First-principles data

| crystal | system | theory | remark | result |
|---|---|---|---|---|
| CH3CC adsorbed on Al/Sc-terminated Al3Sc(111) | - | rev-vdW-DF2 | - | minimum adsorbate–surface C–Al distance 1.96 Å; minimum adsorbate–surface C–Sc distance 2.35 Å; longest intra-adsorbate C-C bond length 1.52 Å; length of the longest C-H bond within the adsorbed species 1.11 Å |
| bare W(110) | Hf(NO3)4 adsorbed on a full inhibitor layer of acetic acid (bound by AcOH → C2H3O2* + ½ H2; 7.4 per nm²), 1.48 nm² cell | transition-state theory on r2SCAN+rVV10 | not checked against measurements; the adsorbed precursor is ionized, so this holds only at about one per cell; with estimated vibrations | Arrhenius activation energy of molecular desorption at 250 °C 0.82 eV; log10 of the pre-exponential factor for molecular desorption in s⁻¹ at 250 °C 17.7; log10[k_des,mol (s⁻¹)] at 150 °C 7.9; log10[k_des,mol (s⁻¹)] at 250 °C 9.8; log10[k_des,mol (s⁻¹)] at 350 °C 11.0 |
| amorphous InGaZnO4 (cooled at 3 K/ps) | O atom (bonded to 2 Ga and 1 Zn; 3.36 Å from the defect) at interstitial H (charge -1; as H on metal; nearest metals Zn at 1.8 Å, In at 2.0 Å, Zn at 2.1 Å, Ga at 3.1 Å and Ga at 3.4 Å) | LAK on r2SCAN geometries | such values missed their lab check; a learned potential made the glass; usually not the lowest form at this charge; includes a lasting rearrangement of the glass | C_Q(¹⁷O) 4.42 MHz |
| bare Ru(0001) | surface Ru atom (bonded to H and 9 Ru; level with the adsorbate-free surface's top heavy atom; one of 2 alike) beside reacted SiHMe3 (split into C3H9Si (on Ru) and H (on Ru)), coverage 0.99 per nm² | r2SCAN+rVV10 | other products may be lower | length of the Ru–H bond 1.90 Å; Ru-Ru bond length (min) 2.58 Å; maximum Ru–Ru bond length 2.72 Å |